a test of r²SCAN+U's magnetic order (no splitting calculated) run on Rb4ScCr2F12 (Imma, No. 74) finished: average altermagnetic spin splitting (HSE06) = 0.000 eV